DFT results

Compound	Space group	Case	Method	Result
tetragonal MoIr$_{5}$Al$_{4}$	P4/mmm	-	DFT (PBEsol)	density 14.23 g/cm^3; mean nearest-neighbour (NN) spacing 2.589 Å; a 2.907 Å; lattice constant c 16.08 Å; Mo-site bond length averaged over the 12 nearest neighbours 2.808 Å
cubic HfAuCu$_{4}$	F$\bar{4}$3m	biaxially strained by +2% in the (001) plane	r2SCAN meta-GGA	density 12.52 g/cm^3; mean nearest-neighbour (NN) spacing 2.563 Å; shortest Au nearest-neighbour distance 2.819 Å; first-shell Au bond distance (max.) 3.006 Å; strain component in the direction normal to (001) -1.774 %